r2SCAN+U gives trigonal CoBiAgF₆ (space group P3̄1c) a bulk modulus K of 46 GPa.

r2SCAN+rVV10 gives C22H24Er2O16 (space group P-1) a bulk modulus K of 34 GPa.

DFT-r2SCAN predicts that cubic Al₃Zr has a bulk modulus K of 111 GPa.

DFT-r2SCAN predicts that cubic InIrNiMg (space group F4̄3m) has a bulk modulus K of 144 GPa.

DFT-r2SCAN gives tetragonal Cu₃MgY₂Ge₄ (space group P4̄m2) a bulk modulus K of 96 GPa.

DFT-r2SCAN gives A15 GaMo₃ a bulk modulus K of 244 GPa.

DFT-r2SCAN gives orthorhombic Al₂NiGd (space group Cmcm) a bulk modulus K of 92 GPa.

DFT-r2SCAN predicts that Co2AuZn3 (space group Cmmm) has a bulk modulus K of 144 GPa.

r2SCAN+rVV10 predicts that orthorhombic YLa₃P₄ (space group Cmmm) has a bulk modulus K of 80 GPa.

DFT-r2SCAN predicts that hexagonal Cd₂Tm (space group P6/mmm) has a bulk modulus K of 65 GPa.

DFT-r2SCAN gives orthorhombic Zn₆Zr₅Hf (space group Cmmm) a bulk modulus K of 116 GPa.

DFT-r2SCAN gives hexagonal V₃SiC₂ (space group P6₃/mmc) a bulk modulus K of 237 GPa.